r²SCAN+rVV10 gives CuGa5Te8 (#111) an enthalpy of formation of -0.36 eV atom⁻¹.
r2SCAN predicts that Eu3NbO6 (#14) has a largest atomic magnetic moment of 6.49 Bohr magnetons, a μ0M of 1.63 T and an energy advantage of parallel spin alignment over the best alternative arrangement of 5 meV per magnetic atom.
HSE06 predicts that BaTiF6 (#166) has an average volume per atom of 14.6 Å3/atom.
r2SCAN gives LiTl(CO3)2 (#148) a compression modulus of 71 GPa.